Computed values

formula & space group & case & theory & result \\
\hline
BaGeF₆(011̄2)/MgNb₂O₆(010) & - & - & r²SCAN+rVV10 & W_sep 0.821 J/m2; shortest distance across the interface 2.04 Å; interfacial dipole energy -0.563 eV \\
ZnSnAs₂(110) deposited on AlInAs₂(100) [zincblende (110)] & - & - & r²SCAN+rVV10 with HSE06 band edges & valence band discontinuity ΔEv (positive if higher in ZnSnAs₂) 0.309 eV; conduction band discontinuity ΔEc (positive if higher in ZnSnAs₂) -0.445 eV \\
Ga2 In1 N3 & Cmc2₁ & (310) facet & r²SCAN+rVV10 & E_surf 1.91 J/m2 \\
K on Cd2SeTe(001) & - & - & r²SCAN & interfacial energy σ -1.90 J/m2 \\
Ba₄Sb₂O(001)/Cu₂ZnSnS₄(001), coincidence cell 2 & - & - & r²SCAN+rVV10 & W_sep 1.60 J/m2; shortest distance across the interface 2.51 Å; interfacial dipole energy -0.669 eV \\
I4/mmm Ba4As2O(001) on P-3m1 La2O2S(0001) & - & - & r²SCAN+rVV10 & W_sep 0.525 J/m2; shortest distance across the interface 2.61 Å; interfacial dipole energy -0.122 eV \\
F-43m ZnSe(110) on Pm-3m ScF3(110) & - & - & r²SCAN+rVV10 & W_sep 0.783 J/m2; shortest distance across the interface 2.04 Å; interfacial dipole energy -1.71 eV \\
I4/mmm TiH2(101) on Fm-3m TiC(100), fit 2 & - & - & r²SCAN+rVV10 & W_sep 1.87 J/m2; shortest distance across the interface 1.93 Å; ΔΦ (TiH₂ relative to TiC) -0.230 eV \\
BN/In2Se3-tet van der Waals heterostructure & - & - & r²SCAN+rVV10 with HSE06 band edges & conduction band discontinuity ΔEc (positive if higher in BN) 2.95 eV \\
InSb(110)/cubic CdS(110) & - & - & r²SCAN+rVV10 & W_sep 0.446 J/m2; shortest distance across the interface 2.53 Å; interfacial dipole energy -0.448 eV \\
palladium in copper at 600 K & - & - & r²SCAN & grain-boundary segregation free energy ΔG_seg -0.188 eV; GB segregation energy at the energetically preferred site -0.374 eV; change in crystal volume due to one solute atom 4.03 Å³ \\
Ge6 Mn6 U1 & Immm & (001) facet & r²SCAN & E_surf 1.28 J/m2 \\